First-principles data

formula	space group	system	theory	remark	isotropic component of the aluminum-27 hyperfine interaction [MHz]	²⁷Al anisotropic hyperfine constant b (A∥ = a + 2b) [MHz]
wurtzite AlN	P63mc	C on N's site next to Li on Al's site, charge -2, spin 1/2, about C3v symmetry, nucleus: Al with 4 N at 1.83 to 1.91 Å, 4.88 Å from the atom with the most spin, mean of 3 alike	DD-PBE0 on HSE06 geometries	the isotropic part lacks core polarization	2.81	0.44
α-Al2O3	-	chlorine on the oxygen site paired with yttrium on the aluminum site, charge +2, spin 1/2, about C1 symmetry, nucleus: Al with 5 O at 1.78 to 2.02 Å, 2.37 Å from the atom with the most spin	PBEsol on HSE06 geometries	the isotropic part lacks core polarization	-8.55	0.59